Simulation summary

When CuAlO(AsO$_{4}$) [P2$_{1}$/c, monoclinic] (at 300 K) is calculated with r2SCAN meta-GGA, the frequency ω at which the normalized cumulative κ$_{L}$ reaches 50% is 54 cm⁻¹ and the frequency ω at which the normalized cumulative κ$_{L}$ reaches 90% is 176 cm⁻¹.
We ran HSE06 + SOC on electron transport in SnO [Pca2$_{1}$, orthorhombic] and found that its thermopower at room temperature for a doping level of 1e+18 cm⁻³ is -488 μV K⁻¹, its thermopower at room temperature for a doping level of 1e+19 cm⁻³ is -295 μV K⁻¹, its thermopower at room temperature for a doping level of 1e+20 cm⁻³ is -138 μV K⁻¹ and its thermopower at room temperature for a doping level of 1e+21 cm⁻³ is -51 μV K⁻¹.
We ran HSE06 + SOC on electron transport in LiAsF$_{6}$ [R-3, rhombohedral] and found that its maximum power factor per unit relaxation time (PF/τ) at room temperature is 4.2 ×10¹⁰ W/(m K² s), its maximum power factor per unit relaxation time (PF/τ) at 600 K is 11 ×10¹⁰ W/(m K² s) and its maximum power factor per unit relaxation time (PF/τ) at 900 K is 19 ×10¹⁰ W/(m K² s).
When Pd3Te2 [Cmcm] is calculated with PBEsol + SOC, the λ is 0.71, the proportion of the total e-ph coupling strength λ carried by the three lowest-lying branches is 26 %, the SC transition temperature (Tc) is 2.6 K, the superconducting Tc from anisotropic theory is 2.8 K, the superconducting transition temperature from the McMillan formula is 2.9 K and the critical temperature T$_{c}$ estimated with the Allen–Dynes equation is 3.0 K.
We ran r²SCAN + SOC on electron transport in CdAl$_{4}$Sb$_{4}$S [R3m, rhombohedral] (remark: The undoped crystal's own electrons and holes change the coefficient by 10 μV/K or more up to 10¹⁸ per cm³ at 900 K, and the second set's often at heavier doping and lower temperature too. Those values hang on the gap, and on giving electrons and holes the same relaxation time. r2SCAN usually makes a gap too narrow. HSE06 gives these bands a gap of 1.14 eV) and found that its thermopower at room temperature for a doping level of 1e+18 cm⁻³ is -285 μV K⁻¹, its thermopower at room temperature for a doping level of 1e+19 cm⁻³ is -116 μV K⁻¹ and its thermopower at room temperature for a doping level of 1e+20 cm⁻³ is -33 μV K⁻¹.
We ran r²SCAN+U on MgNiF6 [R-3] and found that its phonon contribution to the Helmholtz free energy (T = 50 K) is 65 meV/atom, its phonon contribution to the Helmholtz free energy (T = 100 K) is 63 meV/atom, its phonon contribution to the Helmholtz free energy (T = 200 K) is 55 meV/atom, its phonon contribution to the Helmholtz free energy (T = 298 K) is 38 meV/atom, its phonon contribution to the Helmholtz free energy (T = 600 K) is -48 meV/atom and its phonon contribution to the Helmholtz free energy (T = 1000 K) is -218 meV/atom.
When LaAg$_{3}$P$_{2}$S$_{8}$ [C2/c, monoclinic] is calculated with r2SCAN meta-GGA, the constant-volume specific heat capacity at 298 K is 0.395 J g⁻¹ K⁻¹.
We ran r2SCAN meta-GGA on BaS3O9 [P21] (remark: signs depend on the cell's orientation) and found that its piezo constant e14 is 0.00 C m⁻², its piezo constant e16 is -0.03 C m⁻², its piezo constant e21 is 0.11 C m⁻², its piezo constant e22 is 0.05 C m⁻², its piezo constant e23 is 0.08 C m⁻² and its piezo constant e25 is -0.04 C m⁻².
We ran r²SCAN+U on Ca$_{2}$FeReO$_{6}$ [P2$_{1}$/c, monoclinic] and found that its energy above the convex hull is 0.0 meV/atom, its theoretical density is 5.96 g/cc and its energy of formation including the spin-orbit interaction is -2.482 eV/atom.
We ran HSE06 + SOC on electrons in Rb2PtC2 [P-3m1] and found that its maximum power factor per unit relaxation time (PF/τ) at room temperature is 12 ×10¹⁰ W/(m K² s), its maximum power factor per unit relaxation time (PF/τ) at 600 K is 32 ×10¹⁰ W/(m K² s) and its maximum power factor per unit relaxation time (PF/τ) at 900 K is 51 ×10¹⁰ W/(m K² s).
When Na$_{2}$Ca$_{2}$(CO$_{3}$)$_{3}$ [Amm2, orthorhombic] is calculated with r2SCAN meta-GGA (remark: signs depend on the cell's orientation), the r33 (ionic) is 2.13 pm/V, the r13 (ionic) is -0.55 pm/V, the r51 (ionic) is -0.46 pm/V, the r42 (ionic) is 0.00 pm/V and the r23 (ionic) is 0.05 pm/V.
We ran r²SCAN+rVV10 on GdAgSe$_{2}$ [I4$_{1}$md, tetragonal] (remark: has imaginary modes) and found that its minimum phonon frequency (negative if imaginary) is -44 cm⁻¹, its maximum phonon wavenumber is 211 cm⁻¹ and its highest zone-centre LO frequency is 211 cm⁻¹.
When In4Te3 [Pnnm] is calculated with r²SCAN and r²SCAN+rVV10, the ε$_{s}$ is 31.1.
When Ag$_{3}$Sn$_{2}$Si$_{3}$P$_{6}$ [I-43m, cubic] is calculated with r2SCAN meta-GGA (remark: without LO-TO splitting), the highest Γ-point phonon frequency is 473 cm⁻¹.
We ran r2SCAN meta-GGA on BaLaAlO$_{4}$ [P2$_{1}$2$_{1}$2$_{1}$, orthorhombic] and found that its maximum polar LO phonon wavenumber is 808 cm⁻¹.
We ran r²SCAN+rVV10 on La$_{3}$CuSiSe$_{7}$ [P6$_{3}$, hexagonal] and found that its formation energy per atom is -1.70 eV/atom.